LaGa2 [P6/mmm], +2% uniaxial strain along [1-100], other dimensions held
functional: PET-OMat-S (machine-learned potential)
remark: without LO-TO splitting
highest-frequency Γ mode without LO–TO splitting: 226 cm^-1

Ag-Sn compound Ag8Sn3 [C2/m]
functional: PBEsol
remark: without LO-TO splitting
highest-frequency Γ mode without LO–TO splitting: 146 cm^-1

Mo2CrNiN [P4/mmm]
functional: PBEsol
remark: without LO-TO splitting
highest-frequency Γ mode without LO–TO splitting: 784 cm^-1

Ga5N2PBi2 [R3m]
functional: PET-MAD-S 1.6 (machine-learned potential)
remark: without LO-TO splitting
highest-frequency Γ mode without LO–TO splitting: 646 cm^-1

TlBiTe (thallium bismuth telluride) [Pnma]
functional: PET-OMat-S (machine-learned potential)
remark: without LO-TO splitting
highest-frequency Γ mode without LO–TO splitting: 141 cm^-1

Pd-Au-Ni compound PdAu5Ni4 [Cmmm]
functional: PBEsol
remark: without LO-TO splitting
highest-frequency Γ mode without LO–TO splitting: 235 cm^-1

Na2HgGeS4 [I-42m]
functional: PBEsol
remark: without LO-TO splitting
highest-frequency Γ mode without LO–TO splitting: 390 cm^-1

NaLiNb2Se4 (sodium lithium niobium selenide) [P-3m1]
functional: PET-OMat-S (machine-learned potential)
remark: without LO-TO splitting
highest-frequency Γ mode without LO–TO splitting: 314 cm^-1